First-principles data

1. BaPdSi3 [I4mm]: anisotropic Eliashberg theory in r²SCAN anisotropic Eliashberg T<sub>c</sub> (r2SCAN) 3.7 K
2. trigonal K<sub>3</sub>Nb<sub>3</sub>O<sub>6</sub>(BO<sub>3</sub>)<sub>2</sub> [P31m, trigonal]: r²SCAN, of the electrons alone, at long wavelengths index of refraction 2.020, birefringence 0.021